DFT results

compound, case, functional, remark, result
O dangling bond (one Si back-bond) near the a-SiO₂/1L-MoS₂ interface, "depth in a-SiO₂ = 0.8 Å, relative to interface 2", HISS, one site in one model; a metastable level in HSE06; includes a wider rearrangement of the stack; the same calculation in HSE06 missed its lab check, transition level above valence band of monolayer MoS2 (+1/0) 1.16 eV; transition level above valence band of monolayer MoS2 (0/-1) 0.70 eV
V_O near the a-Al₂O₃/1L-MoS₂ interface, "depth in a-Al₂O₃ = 1.5 Å, relative to interface 1", HISS, one site in one model; one charge is only metastable; the same calculation in HSE06 missed its lab check, transition level above valence band of monolayer MoS2 (+1/0) 2.48 eV
S vacancy with 2 F atoms added near the interface between amorphous HfO₂ and monolayer MoS₂, d = 1.5 Å from interface 1 into ML MoS₂, TASK, one site in one model; a metastable level in HSE06; the defect moves or rebonds away from this site; includes a wider rearrangement of the stack; involves a charge at which the stack's own anions bond to each other; the same calculation in HSE06 missed its lab check, transition level above valence band of monolayer MoS2 (+2/+1) 1.08 eV
an S vacancy with added F near the interface of h-BN on monolayer MoS2, 1.5 Å into the monolayer MoS2 from interface 1, r2SCAN+rVV10, one site in one model; one charge is only metastable; includes a wider rearrangement of the stack; the same calculation in HSE06 missed its lab check, transition level above valence band of monolayer MoS2 (0/-1) 1.81 eV